DFT results

Formula & Space group & Functional & Crystal density [g/cm³] & Energy relative to the most stable decomposition products [meV per atom] & Cohesive energy of the solid [eV/atom] \\
\hline
trigonal Ac$_{4}$CdP$_{4}$Te & P3m1 & r2SCAN meta-GGA & 6.63 & 37 & 4.59 \\